First-principles data

crystal	space group	system	method	remark	result	lab value
CdI2-type PtSe2	-	-	DFT (LDA)	-	near-Fermi-level density of states (DOS, window half-width ≈ 0.4 eV) 0.276 states/eV per atom	-
Cd5AgIn2	I4/mmm, tetragonal	-	DFT-PBEsol	-	near-Fermi-level density of states (DOS, window half-width ≈ 0.4 eV) 0.338 states/eV per atom	-
NaInSe2	R-3m	(11-20) surface, 4.0 Å film	DFT-PBEsol	-	electron affinity χ 3.38 eV	-
geikielite (MgTiO3)	R-3	(0001) surface, 4.6 Å film	DFT-PBE	-	electron affinity χ 1.45 eV	-
ScCrC2	P63/mmc	(11-20) surface, 8.1 Å film	DFT-PBE	doubtful	near-Fermi-level density of states (DOS, window half-width ≈ 0.2 eV) 0.648 states/eV per atom	-
(010)-oriented AgCuAl2 surface	Cm, monoclinic	8.9 Å film	PET-OMAD-S (machine-learned potential)	-	surface energy 1.21 J/m^2	-
SnBiSbTe4	-	sheet	DFT-PBE	doubtful: it includes the strain energy of another functional's geometry	formation energy from the elements -0.19 eV per atom	-
(001)-oriented ZnSn2O5 surface	Cmcm, orthorhombic	10.3 Å film	DFT-PBEsol	-	electron affinity χ 5.82 eV	-
Ti2CSn MAX phase	P63/mmc	-	DFT-PBE	-	near-Fermi-level density of states (DOS, window half-width ≈ 0.4 eV) 0.507 states/eV per atom	-
GaLuO3	Cm, monoclinic	neutral Ga vacancy (4-fold site), 30-atom cell	WC	-	total spin magnetic moment of the cell 3 Bohr magnetons; maximum atom-resolved spin moment 0.568 Bohr magnetons	-
titanite-type MnSi2O5	-	Al on the Si site (4-fold site), 1 in 8	DFT-PBEsol	-	lattice parameter a 6.758 Å; lattice constant b 7.950 Å; cell parameter along the c axis 6.735 Å; average bond length at the dopant site (4 nearest neighbors) 1.745 Å; atomic volume change ΔΩ/Ω0 2.097 %	-
HfZr2SnO8	P-1	-	DFT-HSE06	-	calculated energy band gap 4.31 eV	-
ThPd	Pnma, orthorhombic	-	DFT-PBEsol	-	near-Fermi-level density of states (DOS, window half-width ≈ 0.4 eV) 0.883 states/eV per atom	-
rock-salt RbBr	Fm-3m, cubic	neutral Li interstitial, 32-atom cell	r2SCANh	doubtful	total spin magnetic moment of the cell 0.993 Bohr magnetons	-
(100)-oriented GdCuAs2 surface	P4/nmm, tetragonal	7.9 Å film	DFT-r2SCAN	doubtful	near-Fermi-level density of states (DOS, window half-width ≈ 0.2 eV) 0.204 states/eV per atom; spin polarization near the Fermi level 38.54 %	-
(110)-oriented InP surface	-	12.5 Å film	DFT (LDA)	doubtful: it includes the strain energy of another functional's geometry	surface energy 0.79 J/m^2	surface energy = 0.86 J/m² ((110) face, fracture surface energy)